Computed values

Task: estimate the r²SCAN+rVV10 result for a Pca2_1 HfO2 (111) slab in vacuum (5 cation layers) (polar axis [001], H2O-covered surfaces (5 H2O/45 Å² each)) (remark: not checked against measurements).
Answer: average Bader charge of H2O coordinated to 1 cation on the positively polarized surface -0.02 e